Calculated properties

According to HSE06 on r²SCAN geometries, an O atom (bonded to 1 In, 1 Ga and 2 Zn; 2.91 Å from the defect) at interstitial H (charge +1; as a hydroxyl; nearest metals In at 2.6 Å, In at 2.6 Å, Zn at 2.8 Å, In at 2.8 Å and Zn at 3.0 Å) in a-InGaZnO4 (low density, 4.75 g/cc) (remark: such values missed their lab check; a learned potential made the glass; the sign means little, as η is near 1) has a quadrupole coupling C_Q of ¹⁷O of 2.00 MHz.